DFT results

- Sc$_{2}$PS [P4/mmm]: DFT (r2SCAN) DOS within ~0.4 eV of E$_{F}$ 0.363 states/eV per atom, G$_{VRH}$ 74.34 GPa, modulus of elasticity (Hill average) 180.5 GPa, highest zone-center phonon frequency of the computed cell 337.9 cm^-1, polycrystalline Poisson's ratio ν (Hill average) 0.214, longitudinal sound velocity v$_{l}$ (polycrystalline) 7.668 km/s
- Sc6Ni2PdZn3 [Cmmm]: optB88-vdW DOS within ~0.4 eV of E$_{F}$ 0.747 states/eV per atom
- magnesium thallium nitride (Mg$_{6}$Tl$_{2}$N) [Fm$\bar{3}$m]: DFT-PBEsol DOS within ~0.4 eV of E$_{F}$ 0.390 states/eV per atom
- intermetallic Ba$_{2}$Ag$_{8}$ZnHg [P$\bar{6}$m2]: hybrid DFT (HSE06) DOS within ~0.4 eV of E$_{F}$ 0.338 states/eV per atom
- hafnium tungsten carbide (HfW$_{2}$C$_{2}$) [C2/m]: DFT-PBEsol DOS within ~0.4 eV of E$_{F}$ 0.424 states/eV per atom
- titanium chromium carbide (TiCrC) [P4/nmm]: DFT (r2SCAN) DOS within ~0.4 eV of E$_{F}$ 0.320 states/eV per atom, highest zone-center phonon frequency of the computed cell 674.3 cm^-1
- CGe$_{3}$Si$_{8}$ [P3m1]: hybrid DFT (HSE06) DOS within ~0.4 eV of E$_{F}$ 0.023 states/eV per atom
- tantalum molybdenum nitride (Ta$_{5}$MoN$_{6}$) [Imm2]: LAK DOS within ~0.4 eV of E$_{F}$ 0.254 states/eV per atom
- intermetallic AgPd [P4/nmm], 4/4 SL: r2SCAN+rVV10 DOS within ~0.4 eV of E$_{F}$ 0.839 states/eV per atom
- intermetallic Ti$_{2}$Ta$_{2}$Cr [P$\bar{1}$]: optPBE-vdW DOS within ~0.4 eV of E$_{F}$ 1.335 states/eV per atom
- titanium iridium silicide (Ti$_{2}$IrSi$_{2}$) [Immm]: LAK (remark: doubtful: the average over energy may be far from the value at the Fermi level itself, and can even change the other way) DOS within ~0.4 eV of E$_{F}$ 0.673 states/eV per atom
- intermetallic Ta$_{2}$FeZn$_{3}$ [R$\bar{3}$m]: DFT (r2SCAN) (remark: not the ground state) DOS within ~0.4 eV of E$_{F}$ 0.731 states/eV per atom, max. atomic spin moment m$_{s}$ 2.529 Bohr magnetons
- intermetallic Ca$_{2}$Y$_{4}$Pt$_{5}$Au [I4/mmm]: DFT (r2SCAN) DOS within ~0.4 eV of E$_{F}$ 0.496 states/eV per atom, formation energy referenced to the P4/mmm phases of CaY$_{2}$Au$_{3}$ and CaY$_{2}$Pt$_{3}$ 8.442 meV atom⁻¹
- intermetallic ZrSc$_{3}$Mo$_{6}$Cr$_{2}$ [R3m]: DFT (r2SCAN) DOS within ~0.4 eV of E$_{F}$ 0.966 states/eV per atom
- Mo8SiGe3 [P422]: r2SCAN+SOC DOS within ~0.4 eV of E$_{F}$ 0.763 states/eV per atom
- HfZr2Ir6Pt3 [C2/m]: DFT-PBEsol DOS within ~0.4 eV of E$_{F}$ 0.516 states/eV per atom, G$_{VRH}$ 170.8 GPa, modulus of elasticity (Hill average) 427.8 GPa, highest zone-center phonon frequency of the computed cell 222.1 cm^-1, formation energy referenced to the P4/mmm phases of ZrIr$_{2}$Pt and HfIr$_{2}$Pt 0.338 meV atom⁻¹, polycrystalline Poisson's ratio ν (Hill average) 0.252
- B1 InAs: LAK DOS within ~0.4 eV of E$_{F}$ 0.507 states/eV per atom
- Ta2NbCN2 [Ama2], on the lattice of Ta2VCN2: DFT (LDA) DOS within ~0.4 eV of E$_{F}$ 0.246 states/eV per atom
- zinc tantalum boride (ZnTa$_{3}$B$_{8}$) [P6/mmm]: DFT-PBEsol DOS within ~0.4 eV of E$_{F}$ 0.237 states/eV per atom
- hafnium zirconium carbide (Hf$_{3}$Zr$_{3}$C) [P1]: DFT (LDA) DOS within ~0.4 eV of E$_{F}$ 0.957 states/eV per atom
- lead sulfide (Pb$_{6}$S$_{5}$) [C2/m], ε$_{biax}$ = +1% in the (001) plane: mBEEF DOS within ~0.4 eV of E$_{F}$ 0.133 states/eV per atom
- LaScMo10 [I4/mmm]: HSE03 DOS within ~0.4 eV of E$_{F}$ 0.626 states/eV per atom
- Sn$_{5}$Ge$_{4}$C$_{3}$ [P3m1]: DFT (r2SCAN) DOS within ~0.4 eV of E$_{F}$ 0.368 states/eV per atom
- Ti4Si3GeTe4 [I-42m]: OFR2 (remark: doubtful: it relaxed to a cell whose proportions differ from the given one's by over 8%) DOS within ~0.4 eV of E$_{F}$ 0.329 states/eV per atom
- strontium nickel silver silicide (SrNiAgSi$_{2}$) [F222]: LDA (VWN) DOS within ~0.4 eV of E$_{F}$ 0.562 states/eV per atom
- Sn$_{3}$TiS$_{7}$Te [P3m1]: rVV10 DOS within ~0.4 eV of E$_{F}$ 0.220 states/eV per atom, G$_{VRH}$ 19.71 GPa, modulus of elasticity (Hill average) 50.04 GPa, elastic tensor component C$_{11}$ 109.8 GPa, elastic tensor component C$_{12}$ 33.75 GPa, elastic tensor component C$_{13}$ 15.60 GPa
- intermetallic TiZr$_{2}$Ag [Cmmm]: DFT-PBEsol DOS within ~0.4 eV of E$_{F}$ 0.869 states/eV per atom, highest zone-center phonon frequency of the computed cell 247.9 cm^-1
- Co4NbV3 [I4/mmm]: DFT (r2SCAN) DOS within ~0.4 eV of E$_{F}$ 1.119 states/eV per atom, highest zone-center phonon frequency of the computed cell 325.2 cm^-1, formation energy referenced to the P4/mmm phases of CoV and CoNb 33.15 meV atom⁻¹
- intermetallic CuPd$_{2}$Sn [P4/mmm]: DFT-PBEsol DOS within ~0.4 eV of E$_{F}$ 0.393 states/eV per atom, G$_{VRH}$ 56.38 GPa, modulus of elasticity (Hill average) 152.0 GPa, highest zone-center phonon frequency of the computed cell 228.5 cm^-1, polycrystalline Poisson's ratio ν (Hill average) 0.348, longitudinal sound velocity v$_{l}$ (polycrystalline) 4.718 km/s
- yttrium scandium carbide (YSc$_{5}$C$_{4}$) [C2/m]: DFT (r2SCAN) DOS within ~0.4 eV of E$_{F}$ 0.378 states/eV per atom, highest zone-center phonon frequency of the computed cell 630.5 cm^-1, formation energy referenced to the P$\bar{3}$m1 phases of Y$_{3}$C$_{2}$ and Sc$_{3}$C$_{2}$ 32.95 meV atom⁻¹
- Sr$_{2}$N$_{2}$H [C2/c]: rVV10 DOS within ~0.4 eV of E$_{F}$ 0.420 states/eV per atom
- TiV3Rh2Pt2 [Fmmm]: GAM DOS within ~0.4 eV of E$_{F}$ 1.093 states/eV per atom, formation energy referenced to the P4/mmm phases of V$_{2}$RhPt and Ti$_{2}$RhPt 15.41 meV atom⁻¹